Simulation summary

r²SCAN gives F|Ge1Si1|H at +1.2% strain with 15×10¹² electrons per cm² a Stark shift of E_g of 31 meV.
Our DFT code (LDA, rigid bands) gives Cl|Si5|NC at +1.5% strain with 12×10¹² holes per cm² a Stark shift of E_g of -50 meV, a gate electrode voltage of -2.27 V and a capacitive effective thickness of 1.68 nm.
VASP (PBE, rigid bands) predicts that CH3|Si6|Br at +2% strain with 25×10¹² electrons per cm² has a Stark shift of E_g of -172 meV, a gate electrode voltage of 3.60 V and a capacitive effective thickness of 1.84 nm.